First-principles data

rock-salt magnesium oxide, (Li_Mg–N_O) defect complex, charge +1, spin 1/2, about C1 symmetry, nucleus: O with 1 N at 1.44 Å, 1 Li at 1.92 Å and 3 Mg at 1.99 to 2.28 Å, 1.44 Å from the atom with the most spin
functional: PBEsol on HSE06 geometries
remark: this charge is never the stable one
isotropic ¹⁷O hyperfine coupling a: -5.90 MHz
axial ¹⁷O hyperfine coupling b (A∥ = a + 2b): -27.2 MHz
quadrupole coupling eQVzz/h of ¹⁷O: -12.4 MHz
net spin on the atom (in its Voronoi cell): 0.155 electrons

ordered Mg0.25Zn0.75Se (P-43m), Pd_i defect, an ordered alloy
functional: HSE06 hybrid DFT
remark: a lower state may be missing; less sure for a partly filled d or f shell; the host's gap may be too narrow; this method missed its lab check
transition level above valence band (+1/0): 0.80 eV
transition level below conduction band (+1/0): 1.84 eV

α-cristobalite SiO2(101) with 4.9 single silanols per nm², reaction O-InEt2* + H2O → O-InEt(OH)* + C2H6 (co-reactant's ligand exchange; following O-H* + InEt3 → O-InEt2* + C2H6; the grafted In is bonded to one O and one OH of the surface), 1.63 nm² cell
functional: RPBE//r2SCAN+rVV10
remark: not checked against measurements
reaction energy (from the separated reactants to the separated products): -0.65 eV
reaction energy (from the separated reactants to the separated products, at the best site found): -1.15 eV
reaction energy (from the separated reactants to the adsorbed products, before desorption): -0.58 eV
desorption energy of the gaseous product: -0.07 eV

TiN (Fm-3m), P migration by the interstitial mechanism, at rest P takes a site of N and pushes that atom out, under 1 bar each of PH3 and H2, as if the solution stayed dilute and no compound formed
functional: r2SCAN + harmonic transition-state theory
remark: not checked against measurements; the small cell strains the interstitial, raising its energy; the small cell strains the saddle, raising its energy; a lower path may have been missed
log10 of the permeability in atoms/(m s) (100 °C): -113.9
log10 of the permeability in atoms/(m s) (400 °C): -52.7
log10 of the permeability in atoms/(m s) (800 °C): -24.2

SiH3(NMe2) adsorbed on fluorinated wurtzite ZnO(0001), with 5.6 bridging F per nm², coverage 0.92 per nm², intact
functional: r2SCAN+rVV10
remark: the slab has an unscreened polarization field; a bond of the surface opens
deformation energy of the surface: 1.74 eV
deformation energy of the adsorbate: 1.94 eV
interaction energy of the deformed adsorbate and surface: -5.44 eV
nonlocal dispersion term of the adsorption energy: -0.48 eV

Cu_Ta in ε-TaN(10-11) (N termination, site depth 3.7 Å)
functional: rev-vdW-DF2
distance from Cu to the nearest Ta: 2.79 Å

hafnium silicate (I41/amd), Co_Hf defect, charge +1, spin 3, about C1 symmetry, nucleus: Co with 5 O at 1.93 to 2.13 Å, part of the defect and with the most spin
functional: HSE06 hybrid DFT
remark: transition-metal guests' couplings missed their lab check; a lower, rearranged state exists; the ground state is unsure; the orbital term is left out, and may be large
principal ⁵⁹Co hyperfine value (smallest in size): -57.8 MHz
principal ⁵⁹Co hyperfine value (middle in size): -132 MHz
principal ⁵⁹Co hyperfine value (largest in size): -161 MHz
core-polarization part of the isotropic ⁵⁹Co hyperfine coupling: -141 MHz

rutile GeO2 (P42/mnm) with H on 1.04% of the O sites (7.5×10²⁰ cm⁻³), periodic array of neutral dopants, at the undoped r2SCAN lattice, no spin-orbit coupling
functional: r2SCAN meta-GGA
remark: not checked against measurements
number of free electrons per dopant: 1

amorphous In-Ga-Zn oxide (In:Ga:Zn = 1:3:6), Ga atom (bonded to 4 O; 3.41 Å from the defect) at an O vacancy holding one H (charge -1; as H on metal; the missing O was bonded to 2 Ga and 1 Zn; nearest metals Ga at 1.7 Å, Zn at 1.9 Å, Ga at 2.5 Å, Zn at 3.2 Å and Ga at 3.3 Å)
functional: r2SCAN meta-GGA
remark: not checked against measurements; a learned potential made the glass; it may ionize in a larger cell; metals trap two of the electrons, and in HSE06 such forms are almost never as stable as charge +1; without the cell's charged background, about 0.2 eV higher per unit of positive charge; with the core hole its sign may differ
initial-state Ga 1s binding-energy shift (relative to its element's mean in the defect-free film): -0.70 eV
initial-state Ga 1s binding-energy shift (relative to the same atom without the defect): -0.17 eV

single Au atom adsorbed on the Ir(111) surface at a biaxial tensile strain of 3%
functional: r2SCAN+rVV10
remark: this method missed its lab check on metal adatoms; the program warned about an electronic state
adsorption energy from the free atom (negative if bound): -3.592 eV

short-circuited TiN(111)/Al0.67Sc0.33N(0001)/TiN(111) capacitor with a wurtzite film and Ti-terminated electrodes, 8 cation planes thick, ordered alloy with zigzag chains of the rarer cation, rock-salt TiN strained to fit the film, single domain, with In in place of all the outermost cations at its top interface, polarized away from the top interface, at the interface that the polarization points away from
functional: r2SCAN+rVV10
remark: not checked against measurements; the electrode is strained by up to 5.6%; an interface reacted
areal density of contacts from the film's N to the electrode's Ti: 32.6 per nm²
shortest length of contacts from the film's N to the electrode's Ti: 1.90 Å
mean length of contacts from the film's N to the electrode's Ti: 1.93 Å
areal density of contacts from the film's In to the electrode's Ti: 10.9 per nm²
shortest length of contacts from the film's In to the electrode's Ti: 3.40 Å
mean length of contacts from the film's In to the electrode's Ti: 3.44 Å

near-interfacial H_i defect in an a-HfO2/a-Al2O3 stack, 1.9 Å into the amorphous Al2O3 from interface 1, bonded to 1 O at charge +1, bonded to 2 Al at charge -1, Fermi level at the VBM of amorphous HfO2, against H2 molecules
functional: r2SCAN meta-GGA
remark: one site in one model; not converged with the cell's size; not checked against measurements
formation energy (charge -1): 3.67 eV

CH2OH* dissociation to CH2* and OH* on the Si termination of ZrSi2(021) (c < a < b setting)
functional: optB88-vdW//rev-vdW-DF2
remark: the same calculation in rev-vdW-DF2 missed its lab check
activation barrier from the adsorbed reactant: 0.99 eV

CH3CH2I* → CH2CH2I* + H* step on Mo(110) with a PhCH3 precoverage of 1.1 nm⁻², 1.75 nm² cell
functional: rev-vdW-DF2
remark: this method missed its lab check on clean surfaces' barriers; the path may rise further; any barrier to entering the layer is left out; only an estimate, as no saddle converged; further bonds break past the saddle; the top lies below the separated reactants or products
energy of the transition state relative to the gas-phase reactant: -1.18 eV

HfO2:(Al,H) in the polar Pca2₁ phase, 6.25% cation-site Al and 3.12% anion-site H, stress-free, one quasi-random Hf30Al2O62H2 cell
functional: r2SCAN+rVV10
mean Born effective charge of Al: 3.41 e
mean Born effective charge of Hf: 5.15 e
mean Born effective charge of O: -2.57 e
mean Born effective charge of H: -0.87 e

ordered Hf0.5Zr0.5O2 (Pc), (Ta_Hf–H_i) defect complex, net spin 1 μB at charge +1 and 0 μB at charge 0, in a metastable form at charge +1
functional: HSE06 hybrid DFT
remark: one charge is never the lowest (negative U)
mass-weighted displacement ΔQ between the charge states (+1/0): 4.50 amu^½ Å
largest displacement of an atom between the charge states (+1/0): 0.89 Å

substitutional P on an In site near the Al2O3/InP(001) interface with In-terminated InP, 0.4 Å into the InP from interface 1, the upper cation-terminated (001) face of InP against Al2O3, at a site bonded to 3 O + 2 P
functional: HISS
remark: one site in one model; a charge may be bound only by the small cell; the same calculation in HSE06 missed its lab check
effective correlation energy U (charge 0): 1.51 eV
effective correlation energy U (charge -1): -0.38 eV

near-interfacial H_i defect in an a-Al2O3/a-SiO2 stack, 1.5 Å into the amorphous Al2O3 from interface 1, bonded to 1 O at charge +1, bonded to 2 Al at charge -1
functional: HSE06 hybrid DFT
remark: one site in one model; a metastable level; the H stays a proton, with its electrons on the stack's own atoms; its depth differs with its charge; this method missed its lab check
transition level above valence band of amorphous Al2O3 (+1/0): 5.37 eV
transition level below conduction band of amorphous Al2O3 (+1/0): 0.07 eV
transition level above valence band of amorphous SiO2 (+1/0): 5.89 eV
transition level below conduction band of amorphous SiO2 (+1/0): 1.58 eV
transition level above valence band of amorphous Al2O3 (0/-1): 2.24 eV
transition level below conduction band of amorphous Al2O3 (0/-1): 3.20 eV

clean ZrN(100) surface after uptake of 1.2 Cl atoms/nm², 0.84 nm² cell
functional: RPBE//r2SCAN+rVV10
work function: 3.36 eV
change in work function from the unmodified surface: 1.24 eV

amorphous oxide with a metal composition of In:Ga:Zn = 10:1:1, O atom (bonded to 1 In and 3 Zn at 1.92 to 2.30 Å), defect-free, quenched sample 5
functional: LAK on r2SCAN geometries
remark: such values missed their lab check; a learned potential made the glass
quadrupole coupling C_Q of ¹⁷O: -2.13 MHz

a-Al2O3 functionalized with OH at 7.2 groups/nm², O atom (bonded to P, and to Al of the surface) of intact adsorbed BuPO3H2, coverage 0.45 per nm²
functional: HSE06 ΔSCF on r2SCAN+rVV10 geometries
remark: its lab check passed, but had no case like this; one small patch, and a learned potential made the glass; the surface is metastable, as it has a lower form
core-level O 1s binding energy (from the vacuum level of the adsorbate-free surface, calibrated to one measured line): 537.32 eV
core-level O 1s binding-energy shift (relative to the substrate's own line): 1.33 eV

the aqueous cleavage of the Si-N bond of SiF3-N(CH3)SiH3 (a cluster model of SiCN) by acid hydrolysis with H3O⁺, 3 further explicit waters, etchant at 1 mol/L, an alternative to the lowest path found, associative path
functional: LC-ωPBE-D3(BJ)/SMD//B3LYP-D4
remark: this method missed its lab check; rough, as a constrained structure stands in for a saddle; ωB97M-V's Si-N barriers are far below those from measured etch rates
Gibbs energy barrier at 25 °C (largest rise from the reactants or any minimum reached first): 60.5 kJ/mol

the reaction Ti(CH3)Cl* → TiCl* + CH3* on Si/Ti-terminated Ti5Si3(0001)
functional: harmonic transition-state theory on rev-vdW-DF2
remark: this method missed its lab check on barriers; the program warned about an electronic state
log10 of the forward rate constant in s⁻¹ (200 °C): 6.4
log10 of the forward rate constant in s⁻¹ (300 °C): 7.5
log10 of the forward rate constant in s⁻¹ (400 °C): 8.2
log10 of the backward rate constant in s⁻¹ (300 °C, per site at unit coverages): 3.2

clean Si(001)-(2×1) surface, band of the Si-Ge stretch of GeH3 bonded to Si (mixed with the motion of the slab's own bonds; one mode per cell) at the reacting site after the step GeH4(g) → GeH3* + H* (at the two atoms of one dimer (bare Si and bare Sn)), 2.4 nm² cell
functional: r2SCAN+rVV10
remark: not checked against measurements; the product may have lower forms; less sure, as it couples to atoms that were held
infrared intensity (per cell, field normal to the surface): 0.4 km/mol

gas-phase dissociative ionization e⁻ + Mg(tBu)2 → Mg(tBu)⁺ + tBu + 2 e⁻
functional: PBE0-D3(BJ)//ωB97X-D3(BJ)
remark: not checked against measurements
thermochemical threshold energy at 0 K: 7.97 eV

gas-phase proton-transfer reaction SiH3N(CH3)2 + PH3 → PH2SiH3 + HN(CH3)2
functional: ωB97X-D3(BJ)
Si-N distance (reacting bond in the first reactant): 1.72 Å
Si-N Mayer bond order (reacting bond in the first reactant): 1.11
Hirshfeld charge on the Si in the first reactant: 0.34 e
H-P distance (reacting bond in the second reactant): 1.42 Å
H-P Mayer bond order (reacting bond in the second reactant): 0.98

Co on Mo sites at the (211) twin boundary in C11b MoSi2, substituting for Mo 1.6 Å from the boundary plane, one solute atom per 0.85 nm²
functional: r2SCAN meta-GGA
remark: not checked against measurements
segregation energy from a substitutional site in bulk MoSi2 (negative if bound): -0.78 eV

aqueous conversion of [Cu(C9H6NO)(H2O)] (distorted T-shaped, singlet, ligand bound by 1 phenolic O and 1 ring N) to [Cu(C9H7NO)(OH)] (T-shaped, singlet, ligand bound by 1 phenolic OH and 1 ring N, protonated at coordinated phenolic O), balanced by liquid water; ligand, in any protonation state: 8-hydroxyquinolinate
functional: r2SCAN-D4/SMD//B3LYP-D4 with no outer waters
remark: not checked against measurements
standard Gibbs energy change at 25 °C: 10.0 kJ/mol

amorphous oxide with a metal composition of In:Ga:Zn = 2:3:1, O atom (neighbours Ga at 1.86 Å (which has 4 O), In at 2.10 Å (4 O), In at 2.27 Å (6 O); 3.09 Å from the defect) at an O vacancy with one H 3.0 Å away (charge 0; as H on metal; the missing O was bonded to 2 In, 1 Ga and 1 Zn; the metals nearest to the vacant site are In at 1.9 Å, In at 2.0 Å, In at 2.6 Å, In at 2.9 Å and In at 3.4 Å)
functional: r2SCAN meta-GGA
remark: a learned potential made the glass; the structure isn't a minimum in HSE06; this form is never the stable one in HSE06
net s spin on the atom (in its PAW sphere): 0.008 electrons
net p spin on the atom (in its PAW sphere): 0.087 electrons

pristine In0.5Ga0.5As (110) facet, F atom (bonded to Ga of the surface) of reacted SF6 (split into F3S (with no bond to the surface), F (on In), F (on As) and F (on Ga)), coverage 0.69 per nm²
functional: PBEsol ΔSCF on r2SCAN+rVV10 geometries
remark: not checked against measurements; the alloy is an ordered stand-in; other products may be lower
core-level F 1s binding-energy shift (relative to F bonded to S in gaseous SF6): -5.80 eV

cubic boron arsenide, Sc_B defect, net spin 1 μB at charge +1 and 0 μB at charge 0
functional: r2SCAN meta-GGA
remark: it has rearranged away from the named sites; one charge would lose its carrier to a band; such energies were too low in their lab check
vertical emission energy if radiative (electron capture at charge +1): 1.08 eV
vertical photoionization energy (hole release from charge +1): 0.30 eV

product complex of the gas-phase ligand exchange SiH2(CH3)(N(CH3)2) + Al(CH3)3 → SiH(CH3)2(N(CH3)2) + AlH(CH3)2, singlet
functional: PBE0-D3(BJ)//ωB97X-D3(BJ)
remark: not checked against measurements
enthalpy at 298 K relative to the separated reactants: -110.8 kJ/mol